Calculated properties

| crystal | symmetry | case | functional | depth of the donor level below the CBM [eV] | acceptor ionization energy ΔEA from the valence band edge [eV] | depth ΔE of the deepest defect level from the closer of Ec and Ev [eV] |
|---|---|---|---|---|---|---|
| PbBrF (lead bromofluoride) | P4/nmm | lead-site bismuth (Bi_Pb) | r2SCAN+rVV10, against HSE06's band edges | 0.24 | 3.35 | 0.24 |